First-principles data

ZrTi8O6 [P2/m] was studied in DFT (r2SCAN), where its B0 equals 184 GPa.
NaCuO2 [C2/m, no. 12] was studied in r2SCAN+U+rVV10, where its B0 equals 84 GPa.
Within r2SCAN+U, Mg24Zn4CrV3O32 [P4/mmm, no. 123] is found to have a B0 of 171 GPa.
Li4TlBiO6 [P2/c, no. 13] was studied in DFT (r2SCAN), where its B0 equals 90 GPa.
Within DFT (r2SCAN), TaNb5HgBi [Cmcm, no. 63] is found to have a B0 of 117 GPa.
Within DFT (r2SCAN), PdCdSb [F-43m, no. 216] is found to have a B0 of 94 GPa.
CsPd2Si2 [I4/mmm, no. 139] was studied in DFT (r2SCAN), where its B0 equals 33 GPa.
Na2Zr3O2N2 [P-3m1] was studied in r2SCAN+rVV10, where its B0 equals 90 GPa.
Within r2SCAN+rVV10, CaAu(BF4)F6 [R-3, no. 148] is found to have a B0 of 17 GPa.
Within r2SCAN+rVV10, (NH4)2C2O4·H2O [Pba2, no. 32] is found to have a B0 of 23 GPa.
Ag13Te [Cmcm, no. 63] was studied in r2SCAN+rVV10, where its B0 equals 100 GPa.
Within r2SCAN+D4, stibioclaudetite (SbAsO3) [P21/c] is found to have a B0 of 22 GPa.
Within DFT (r2SCAN), Sr2Nb2O7 [Cmc21, no. 36] is found to have a B0 of 110 GPa.
AgNiO2 [C2/m, no. 12] was studied in DFT (r2SCAN), where its B0 equals 96 GPa.
Ca8Hf3GeO16 [P21/m] was studied in DFT (r2SCAN), where its B0 equals 116 GPa.
LiSrLa3ZnSb2O12 [P1, no. 1] was studied in DFT (r2SCAN), where its B0 equals 123 GPa.
Within DFT (r2SCAN), BiAlO3 [Pcca, no. 54] is found to have a B0 of 99 GPa.
K4Cu3NiS5 [Pm, no. 6] was studied in DFT (r2SCAN), where its B0 equals 20 GPa.
Within DFT (r2SCAN), Sm2ZrS5 [Pnma, no. 62] is found to have a B0 of 88 GPa.
SnNb6O16 [C2/c, no. 15] was studied in DFT (r2SCAN), where its B0 equals 117 GPa.
Within r2SCAN+rVV10, CsY3Hf2Zr2N8 [R-3m] is found to have a B0 of 173 GPa.
MnTi2O5 [Cmcm, no. 63] was studied in DFT (r2SCAN), where its B0 equals 181 GPa.
Within r2SCAN+rVV10, K2Na4Ba3O6 [P-3m1, no. 164] is found to have a B0 of 49 GPa.
Mg3Ni2Al [Fd-3m, no. 227] was studied in DFT (r2SCAN), where its B0 equals 85 GPa.
Within DFT (r2SCAN), Ru4Zn2Si3 [P4/mmm, no. 123] is found to have a B0 of 208 GPa.
Zr5Pd6Sn9 [R3m] was studied in DFT (r2SCAN), where its B0 equals 92 GPa.
Within DFT (r2SCAN), KNaLa2V2O8 [P4/nmm, no. 129] is found to have a B0 of 109 GPa.
Within DFT (r2SCAN), Bi3SnTa3WO16 [P-1, no. 2] is found to have a B0 of 100 GPa.
Within r2SCAN+rVV10, HgTe [P3221] is found to have a B0 of 27 GPa. Experimentally, HgTe (4-coordinated) has a bulk modulus of 42.3 GPa.
Within r2SCAN+rVV10, Ba2Pt [P-3m1] is found to have a B0 of 16 GPa.
Within DFT (r2SCAN), Be2PoTe [Pna21] is found to have a B0 of 55 GPa.
Within r2SCAN+rVV10, RbSnGeSiP3 [Pnma] is found to have a B0 of 22 GPa.